DFT results

Compound	Symmetry	System	Functional	Result
CoPt2Ni	P2/m	+2.4% biaxial strain in the (001) plane	HSE12	mean density of states in a window of roughly ±0.2 eV centred on EF 0.330 states/eV per atom; DOS spin polarization near EF -18.31 %; highest spin moment of any atom 2.335 μ_B; E_strain 19.96 meV/atom; average in-plane normal stress (+ tensile, − compressive) 8.878 GPa
AgAsAuO₈PSr₂	#38	-	HSE	effective mass of electrons 0.41 mₑ
Al₄As₂PSb	#160	-	GGA-PBEsol	lowest optical phonon frequency at Γ (imaginary shown as negative) 47.04 cm-1
NbRu₃	#166	-	WC	mean density of states in a window of roughly ±0.4 eV centred on EF 1.126 states/eV per atom